Calculations on MnP-type GePt with r²SCAN yield a minimum site-exchange energy of two unlike atoms of 2.38 eV. Calculations on Ag₂Mg₇ (P3̄m1, trigonal) with r²SCAN yield a minimum site-exchange energy of two unlike atoms of -0.03 eV.